formula, case, method, remark, result
O-vacancy defect near the interface of an amorphous HfO2 film on amorphous Al2O3, "1.9 Å deep in the a-Al2O3 layer measured from interface 1, bonded to 3 Al", r2SCAN meta-GGA, one site in one model; a metastable level in HSE06; the same calculation in HSE06 missed its lab check, transition level above valence band of amorphous HfO2 (+1/0) 2.80 eV
O-vacancy defect near the interface of an amorphous HfO2 film on amorphous SiO2, "z = 2.7 Å into amorphous HfO2, with z = 0 at interface 1", TASK, one site in one model; includes a wider rearrangement of the stack; a lower structure may be missing; the same calculation in HSE06 missed its lab check, transition level above valence band of amorphous HfO2 (+2/+1) 3.67 eV